Calculated properties

1. SrNiCuSi (#187): DFT (r2SCAN) density of states within about 0.2 eV of the Fermi level 0.436 states/eV per atom
2. Nb2Ni2GeSi (Pmc21), (010) surface, 7.1 Å film: HSE12 (remark: doubtful: it includes the strain energy of another functional's geometry) surface energy 2.7 J/m²
3. Co4ZnGa3 (R-3m), (10-10) surface, 5.8 Å film: hybrid DFT (HSE06) density of states within about 0.2 eV of the Fermi level 0.294 states/eV per atom, spin polarisation near the Fermi level 20.31 %, largest spin moment on one atom 1.881 μB
4. BaMnCO3F2 (P63/m), Cl substituting for O, 1 in 18: BLYP (remark: doubtful: it includes the strain energy of another functional's geometry) substitution energy 4.4 eV
5. Ru2PtAl3, (101) film, about 11 Å thick ({310} on the underlying cubic axes): hybrid DFT (HSE06) density of states within about 0.2 eV of the Fermi level 0.257 states/eV per atom
6. In3AsSb2 (P1), neutral In vacancy (next to 1 As, 2 In and 3 Sb), 36-atom cell, from the pure elements: DFT (r2SCAN) (remark: doubtful: it includes the strain energy of another functional's geometry) formation energy 0.1 eV
7. CuSeO$_4$ (#62): DFT (PBEsol) lattice constant a 8.837 Å, lattice constant b 6.671 Å, lattice constant c 5.000 Å
8. Cu4Zn2SiGeSe8 (Amm2): PET-OMAD-S+D3(BJ) (machine-learned potential) shear modulus (Hill average) 27.21 GPa, Young's modulus (Hill average) 72.95 GPa, highest zone-centre vibration of the computed cell 408.8 cm⁻¹, energy of mixing from Cu2ZnGeSe4 and Cu2ZnSiSe4 in the I-42m structure 0.929 meV/atom, Poisson's ratio (Hill average) 0.341, longitudinal speed of sound in a polycrystal 4.446 km/s
9. AuCu2Zn (I-4m2), (100) surface, 9.4 Å film: DFT (r2SCAN) mean distance to the nearest neighbour 2.621 Å, distance between the film's outermost nuclei 7.560 Å, shortest distance between two atoms 2.586 Å
10. SrMg$_2$InGe (#107), neutral strontium-site vacancy (V$_{Sr}$), calculated in a cell of 25 atoms: hybrid DFT (HSE06) density of states within about 0.4 eV of the Fermi level 0.228 states/eV per atom
11. GeSi$_2$ (#194), neutral silicon-site vacancy (V$_{Si}$) (next to 4 Si), supercell of 36 atoms, under silicon-rich conditions: hybrid DFT (HSE06) (remark: doubtful: it includes the strain energy of another functional's geometry) formation energy 4.1 eV
12. PtAu$_3$(110) slab (#47), 9.3 Å slab: EAM (force field) surface energy 0.6 J/m²
13. HfZrW$_2$C$_4$ (#12): PET-MAD-S 1.6 (machine-learned potential) bulk modulus 273 GPa
14. Ba$_2$Rh (#164), neutral rhodium self-interstitial (Rh$_{i}$), calculated in a cell of 36 atoms: DFT (r2SCAN) (remark: doubtful: the result may have an error that comes from the set-up or the analysis) largest shift of a host atom 3.806 Å
15. Y$_5$GaGe$_3$ (#8): optB88-vdW density of states within about 0.4 eV of the Fermi level 0.698 states/eV per atom
16. Zr$_6$CoAs$_2$ (#157), neutral boron interstitial defect (B$_{i}$), 27-atom cell, chemical potentials of the pure elements: optB86b-vdW (remark: doubtful: it includes the strain energy of another functional's geometry) formation energy 0.0 eV
17. InGa4Bi, (11-20) film, about 7 Å thick, with Ge for the outermost Ga: DFT (r2SCAN) (remark: doubtful) work function 4.1 eV
18. RbAgI$_2$ (#119): hybrid DFT (HSE06) mean electron effective mass 0.27 electron masses
19. caesium silver indium chloride (#139), point defect S(Cl), 1 in 18: r2SCAN+D4 calculated widest gap near the Fermi level 1.176 eV, calculated gap between filled and empty levels 0.000 eV
20. AgCu$_2$Al$_4$ (#42): hybrid DFT (HSE06) density of states within about 0.4 eV of the Fermi level 0.300 states/eV per atom
21. tetragonal SrMoO$_4$, yttrium-for-molybdenum substitution (Y$_{Mo}$), with 25% yttrium: DFT (r2SCAN) net spin moment of the cell 3 μB, largest spin moment on one atom 0.813 μB
22. RuRh2Ga3 (P4/mmm), (101) surface, 8.5 Å film: r2SCAN+D3(BJ) work function 4.2 eV
23. Mg$_2$CdS$_2$Se(100) slab (#36), 6.2 Å slab: HISS calculated smallest direct gap 4.107 eV
24. Ti$_2$MnSe$_3$S$_3$ (#8): hybrid DFT (HSE06) density of states within about 0.4 eV of the Fermi level 0.102 states/eV per atom, spin polarisation near the Fermi level 69.96 %, largest spin moment on one atom 3.518 μB
25. Y2FeZnC (P4/mmm), neutral Y-on-Zn antisite, 30-atom cell: DFT (PBEsol) (remark: doubtful) net spin moment of the cell 0.296 μB
26. IrPdCo$_2$Si$_2$ (#99): r2SCAN+rVV10 density of states within about 0.4 eV of the Fermi level 0.636 states/eV per atom, spin polarisation near the Fermi level -56.53 %, largest spin moment on one atom 1.107 μB
27. K$_2$AgAuTe$_2$ (#187): MACE-MPA-0 (machine-learned potential) (remark: without LO-TO splitting) highest zone-center phonon frequency 144 cm⁻¹
28. Zr-Pt-Al-Bi compound Zr2Pt2AlBi (No. 122), (110) slab, 4.5 Å film: vdW-DF3-opt2 (remark: doubtful: it includes the strain energy of another functional's geometry) surface energy 1.7 J/m²
29. K$_4$Au$_4$SeS$_7$ (#44): DFT (PBEsol) volume 25 Å³ per atom
30. V3C2 (R-3c), (0001) surface, 9.1 Å film: DFT (PBEsol) calculated band gap 0.0 eV
31. NiNbP$_2$ (#194): PET-OMat-S (machine-learned potential) bulk modulus 168 GPa
32. In$_3$BN$_4$ (#215): r2SCAN-L calculated gap between filled and empty levels 0.000 eV